Calculated properties

Compound & Symmetry & System & Functional & Remark & Result \\
\hline
rhombohedral lanthanum aluminum oxide & R$\bar{3}$c & Ni on the Al site (Ni$_{\mathrm{Al}}$), net spin 0 μB at charge +1 and 1 μB at charge 0 & HISS & this method missed its lab check & (+/0) donor level above the valence band 1.44 eV; (+/0) donor level below the conduction band 4.72 eV \\
tetragonal ZnMgSe$_{2}$ & P$\bar{4}$m2 & Bi on the Mg site (Bi$_{\mathrm{Mg}}$), an ordered alloy & HSE06 & spin-orbit coupling matters here, and is left out; a lower state may be missing; the host's gap may be too narrow & (+/0) donor level above the valence band 2.32 eV; (+/0) donor level below the conduction band 0.62 eV \\
cubic CdMg$_{3}$Te$_{4}$ & P$\bar{4}$3m & Pb on the Cd site (Pb$_{\mathrm{Cd}}$), an ordered alloy & G0W0@r2SCAN + r2SCAN+rVV10 relaxation energies & spin-orbit coupling matters here, and is left out; the host's gap may be too narrow; not converged with the cell's size; not checked against measurements & (+/0) donor level above the valence band 0.99 eV \\
Cl_ad on free-standing 1L 2H-WSe$_{2}$ at ε$_{biax}$ = −2% & - & - & dielectric-dependent range-separated hybrid r2SCAN & a charge is only barely stable; such values missed their lab check & (+/0) donor level above the valence band 0.01 eV; (+/0) donor level below the conduction band 2.66 eV; defect level ε(+1/0) with respect to the vacuum level -5.69 eV \\
3C-carborundum & F$\bar{4}$3m & Cu on the Si site (Cu$_{\mathrm{Si}}$), net spin 2 μB at charge +1 and 3 μB at charge 0 & r2SCAN & the spin is unsure; this method missed its lab check & (+/0) donor level above the valence band 0.06 eV; (+/0) donor level below the conduction band 1.66 eV \\
ferroelectric LiNbO3 & R3c & Sc on Li's site & DD-RSH-CAM & less sure for a partly filled d or f shell & (2+/+) double donor level above the valence band 5.15 eV; (2+/+) double donor level below the conduction band 1.04 eV \\
monoclinic hafnium dioxide & - & complex formed by Nb on the Hf site and a H interstitial (Nb$_{\mathrm{Hf}}$–H$_{\mathrm{i}}$), net spin 1 μB at charge -1 and 2 μB at charge -2, in a metastable form at charge -1 & r2SCAN & the pair isn't bound at some charges; this method missed its lab check & (-/2-) double acceptor level above the valence band 3.97 eV; (-/2-) double acceptor level below the conduction band 0.61 eV \\
ferroelectric lithium metatantalate & - & Zr on the Ta site (Zr$_{\mathrm{Ta}}$) & r2SCAN with HSE06 band edges & less sure for a partly filled d or f shell; the host's gap is unsure; this method missed its lab check & (3+/-) transition level above the valence band 1.06 eV; (3+/-) transition level below the conduction band 4.38 eV \\
c-boron nitride & - & zinc incorporated on the boron sublattice, spin state with total moment 1 μB for defect charge 0 and 0 μB for defect charge -1 & r2SCAN & this method missed its lab check & (0/-) acceptor level above the valence band 0.61 eV; (0/-) acceptor level below the conduction band 4.38 eV \\
diamond cubic elemental silicon & - & complex formed by Zn on a lattice site and a Na interstitial (Zn$_{\mathrm{Si}}$–Na$_{\mathrm{i}}$), net spin 1 μB at charge 0 and 0 μB at charge -1 & r2SCAN & less sure for a partly filled level; depends on the cell's size; this method missed its lab check & (0/-) acceptor level above the valence band 0.15 eV; (0/-) acceptor level below the conduction band 0.62 eV \\
additional cobalt atom in the amorphous ZrSiO$_{4}$ matrix & - & mean over cells' lowest sites & HSE06 on r2SCAN geometries & not checked against measurements; a learned potential made the glass; this method may prefer other sites; charge or spin leaves the guest in some cells & (0/-) acceptor level above the valence band 5.02 eV \\
triclinic Ge$_{4}$Se$_{3}$S & P$\bar{1}$ & Nb on the Ge site (Nb$_{\mathrm{Ge}}$), an ordered alloy, on the 2i site with 1 S + 2 Se neighbours at a mean 2.53 Å & r2SCAN+rVV10 with HSE06 band edges & less sure for a partly filled d or f shell & (+/0) donor level above the valence band 0.55 eV; (+/0) donor level below the conduction band 0.91 eV \\
diamond (carbon) & - & complex formed by Ge on a lattice site and Mg on a lattice site (Ge$_{\mathrm{C}}$–Mg$_{\mathrm{C}}$), in its lowest form at each charge & HSE06 & - & (0/-) acceptor level above the valence band 4.57 eV; pressure derivative of the (0/-1) level position above the valence-band maximum 11 meV/GPa; d(E$_{C}$ − E$_{T}$)/dp, 0/-1 level -5 meV/GPa \\
cubic Zn$_{3}$MgSe$_{4}$ & P$\bar{4}$3m & Sn on the Mg site (Sn$_{\mathrm{Mg}}$), an ordered alloy & DD-RSH-CAM & - & (2+/+) double donor level above the valence band 1.88 eV; (2+/+) double donor level below the conduction band 1.50 eV; (+/0) donor level above the valence band 2.16 eV; (+/0) donor level below the conduction band 1.21 eV \\
2H-tungsten disulphide & P6$_{3}$/mmc & H interstitial (H$_{\mathrm{i}}$), net spin 1 μB at charge 0 and 0 μB at charge -1 & HISS & this method missed its lab check & (0/-) acceptor level above the valence band 1.30 eV; (0/-) acceptor level below the conduction band 0.35 eV \\
triclinic Ge$_{4}$SeS$_{3}$ & P$\bar{1}$ & Si interstitial (Si$_{\mathrm{i}}$), an ordered alloy & DD-RSH-CAM & a lower state may be missing; this method missed its lab check & (2+/0) transition level above the valence band 0.82 eV; (2+/0) transition level below the conduction band 0.75 eV; (0/2-) transition level above the valence band 0.83 eV; (0/2-) transition level below the conduction band 0.75 eV \\
monoclinic Al$_{7}$GaN$_{8}$ & Cm & Pd on the Ga site (Pd$_{\mathrm{Ga}}$), an ordered alloy & r2SCAN with HSE06 band edges & less sure for a partly filled d or f shell; an unsure finite-size correction; the host's gap may be too narrow & (2-/3-) triple acceptor level above the valence band 4.40 eV; (2-/3-) triple acceptor level below the conduction band 0.83 eV \\
MgZn7Se8 & F-43m & interstitial Ti, an ordered alloy & r2SCAN with HSE06 band edges & a lower state may be missing; less sure for a partly filled d or f shell; an unsure finite-size correction; a charge may not be stable; the host's gap may be too narrow & (3+/2+) triple donor level above the valence band 0.36 eV; (3+/2+) triple donor level below the conduction band 2.13 eV \\
titanium substituting for tungsten in a free-standing 2H Janus WSSe single layer & - & - & r2SCAN+rVV10 & such values missed their lab check & (0/-) acceptor level above the valence band 0.69 eV; (0/-) acceptor level below the conduction band 1.16 eV; defect level ε(0/-1) with respect to the vacuum level -4.97 eV; (-/2-) double acceptor level above the valence band 1.69 eV; (-/2-) double acceptor level below the conduction band 0.16 eV; defect level ε(-1/-2) with respect to the vacuum level -3.98 eV \\
monoclinic gallia & - & complex formed by Zr on the Ga site and a Ga vacancy (Zr$_{\mathrm{Ga}}$–V$_{\mathrm{Ga}}$), on the Ga site with 4 O neighbours at a mean 1.84 Å and the Ga site with 4 O neighbours at a mean 1.84 Å, net spin 1 μB at charge -1 and 0 μB at charge -2, in a metastable form at charge -1 & r2SCAN & it has rearranged away from the named sites; one charge is never the lowest (negative U); this method missed its lab check & (-/2-) double acceptor level above the valence band 0.71 eV; (-/2-) double acceptor level below the conduction band 2.32 eV \\
single Ti interstitial in silicon-rich amorphous SiN:H with 13% H content & - & mean over cells' lowest sites & HSE06 on r2SCAN geometries & not checked against measurements; the glass is a bond-switching model & (2+/+) double donor level above the valence band 0.74 eV; (+/0) donor level above the valence band 1.44 eV \\
zinc-blende aluminium arsenide & - & vanadium on the Al site, in its lowest form at each charge & DD-r2SCAN & not checked against measurements & (0/-) acceptor level above the valence band 1.78 eV; pressure derivative of the (0/-1) level position above the valence-band maximum 23 meV/GPa; d(E$_{C}$ − E$_{T}$)/dp, 0/-1 level -41 meV/GPa \\
monoclinic zirconium oxide & - & complex formed by Cl on the O site and a F interstitial (Cl$_{\mathrm{O}}$–F$_{\mathrm{i}}$), in its lowest form at each charge & HSE06 & not checked against measurements & (0/-) acceptor level above the valence band 5.01 eV; pressure derivative of the (0/-1) level position above the valence-band maximum 12 meV/GPa; d(E$_{C}$ − E$_{T}$)/dp, 0/-1 level -15 meV/GPa \\
α-aluminium oxide & R$\bar{3}$c & complex formed by C on the Al site and an O vacancy (C$_{\mathrm{Al}}$–V$_{\mathrm{O}}$), net spin 1 μB at charge +2 and 0 μB at charge +1 & HISS & one charge is never the lowest (negative U); this method missed its lab check & (2+/+) double donor level above the valence band 3.42 eV; (2+/+) double donor level below the conduction band 6.02 eV \\